According to RPBE//r2SCAN+rVV10, the reaction GaCl3(CO)* + 3 H* (on O) → Ga vacancy holding 3 H + GaCl3(CO)(g) at a top Ga atom (originally bonded to 3 O) on unmodified β-Ga2O3(010) surface (surface unit cell of 1.37 nm²) (remark: not checked against measurements; a state may be metastable; the surface is metastable, as it has a lower form) has a desorption energy (E_des) of the etch product of 0.84 eV.
At the PBEsol level, A15 Nb3Te (r²SCAN geometry) shows a mean Fermi velocity v_F of 5.21 ×10⁵ m/s.
At the LDA level, Sr-doped tetragonal (P42/nmc) ZrO2 with Sr on 3.12% of cation sites and compensating vacancies on 1.56% of O sites (polar-phase (001) in-plane lattice, ε_∥ = +1%, this phase in its lowest-energy epitaxial orientation, single quasirandom Zr31SrO63 supercell) (remark: the same calculation in r2SCAN+rVV10 missed its lab check; the tetragonal cell is distorted, and is tetragonal only on average) shows a relative energy with respect to the ferroelectric Pca2_1 film of 22.4 meV per formula unit.
At the r2SCAN+rVV10 level, wurtzite GaN with Sr on 12.5% of the cation sites and Sn on 12.5% of the cation sites (stress-free, one quasi-random Ga36Sr6Sn6N48 cell) (remark: not checked against measurements) shows a unit-cell edge length a of 3.319 Å and a unit-cell dimension along the c axis of 5.347 Å.
At the r2SCAN+rVV10 level, a SrTiO3–SrHfO3 perovskite superlattice with (001) orientation (period of 1 + 1 cation planes, relaxed to zero stress, Pc symmetry) (remark: not checked against measurements; its symmetry isn't settled) shows an average Sr–ligand bond length of 2.727 Å, a minimum bond length around Sr of 2.522 Å, an effective number of nearest neighbors around Sr of 10.0, a greatest distance of any Sr atom from its ideal site of 0.14 Å, an average Ti–ligand bond length of 1.949 Å and a minimum bond length around Ti of 1.883 Å.
According to HSE06, interstitial Ni in HfO2 [P42/nmc] has a d_min(Ni–O), q = +4 of 1.82 Å, a d_min(Ni–O), q = +3 of 1.82 Å, a d_min(Ni–O), q = +2 of 1.99 Å, a d_min(Ni–O), q = +1 of 2.00 Å and a d_min(Ni–O), q = -2 of 1.98 Å.
According to TASK, an O vacancy plus added NH near the interface between amorphous HfO2 and the amorphous In3GaZn2O8 beneath it (0.5 Å into the a-In3GaZn2O8 from interface 1) (remark: one site in one model; shallow levels aren't counted; the passivant doesn't stay bonded at the defect; includes a wider rearrangement of the stack) has a stable charge state q at E_F = E_V (amorphous In3GaZn2O8) of 4 e and a stable charge q with the Fermi energy at the amorphous In3GaZn2O8 conduction-band edge of 0.00 e.
At the r2SCAN+rVV10 level, Ce-substituted Pca2₁ HfO2, 25% of cation sites (fully relaxed at zero stress, one Hf24Ce8O64 special quasirandom structure, uniform switching path that exchanges the polar and spacer layers) shows a transition-state cell volume normalized per cation site of 35.07 Å^3 and a calculated energy gap (at the transition state) of 2.40 eV.